* amorphous SiO2 with 4.1 OH per nm², reaction O-[C3H9Si]* + MoO2Cl2 → O-MoOCl2(O[C3H9Si])* at a full inhibitor layer of hexamethyldisilazane (bound by SiMe3(NHSiMe3) + H* → SiC3H9* + SiC3H11N; 2.8 per nm²), 1.45 nm² cell: rev-vdW-DF2//r2SCAN+rVV10 (remark: not checked against measurements; one patch of a glass that a learned potential made; the slab has a lower form) apparent barrier (transition state vs. separated reactants) 1.18 eV, activation barrier relative to the adsorbed state 1.50 eV, reaction energy with the products still adsorbed, referenced to the separated reactants -0.22 eV